1. antiparallel SnS2 homobilayer switching from AbC AcB to AbC BaC stacking by interlayer sliding, stacking order: bottom → top, anions: uppercase: optB86b-vdW (remark: the same calculation in r2SCAN+rVV10 missed its lab check; sensitive to the choice of valence shells) width of a shear domain wall in the Frenkel–Kontorova model 3.48 nm
2. R-stacked bilayer WSe2 sliding from the AbA BcB to the AbA CaC configuration, 8 GPa pressure applied perpendicular to the layers, first letter is the lowest site, anion sites in capitals: LDA (remark: the same calculation in r2SCAN+rVV10 missed its lab check) width of a shear domain wall in the Frenkel–Kontorova model 1.96 nm
3. antiparallel PtSe2 homobilayer switching from AbC AcB to AbC BaC stacking by interlayer sliding, under -4% biaxial strain, stacking listed bottom to top, anions in uppercase: optB86b-vdW (remark: the same calculation in r2SCAN+rVV10 missed its lab check; sensitive to the choice of valence shells) width of a shear domain wall in the Frenkel–Kontorova model 2.87 nm
4. a parallel bilayer of BN sliding from Ab Bc to Ab Ca stacking, under a vertical pressure of 0.5 GPa, sites lettered from the bottom, anions in capitals: r2SCAN+rVV10 (remark: this method missed its lab check) width of a shear domain wall in the Frenkel–Kontorova model 6.38 nm
5. parallel H-MoTe2 bilayer switching from AbA BcB to AbA CaC stacking by interlayer sliding, under +4% biaxial strain, stacking listed bottom to top, anions in uppercase: LDA (remark: the same calculation in r2SCAN+rVV10 missed its lab check) width of a shear domain wall in the Frenkel–Kontorova model 2.45 nm
6. antiparallel HfSe2 homobilayer switching from AbC AcB to AbC BaC stacking by interlayer sliding, under -2% biaxial strain, stacking listed bottom to top, anions in uppercase: rev-vdW-DF2 (remark: the same calculation in r2SCAN+rVV10 missed its lab check; rough, as the gap is nearly or fully closed; sensitive to the choice of valence shells) width of a shear domain wall in the Frenkel–Kontorova model 4.51 nm
7. R-stacked bilayer WS2 sliding from the AbA BcB to the AbA CaC configuration, under -1% biaxial strain, stacking listed bottom to top, anions in uppercase: optB86b-vdW (remark: the same calculation in r2SCAN+rVV10 missed its lab check; sensitive to the choice of valence shells) width of a shear domain wall in the Frenkel–Kontorova model 4.50 nm
8. R-stacked bilayer MoSe2 sliding from the AbA BcB to the AbA CaC configuration, under -2% biaxial strain, stacking listed bottom to top, anions in uppercase: rev-vdW-DF2 (remark: the same calculation in r2SCAN+rVV10 missed its lab check; sensitive to the choice of valence shells) width of a shear domain wall in the Frenkel–Kontorova model 4.07 nm